r2SCAN gives AlInZn3O6 (space group R3m) (-3.6% uniaxial strain along [1-100]) a theoretical electronic band gap of 1.78 eV.
PBE gives a 2D sheet of GeBi2Te4 (+1% uniaxial strain in its plane, at right angles to a shortest lattice vector, other dimensions held) (remark: doubtful) a valence band maximum below the vacuum level of 4.65 eV.